{"formula": "Heusler LuPd2Pb", "sg": "Fm-3m", "xc": "LAK", "cell volume per atom [Å³/atom]": 21}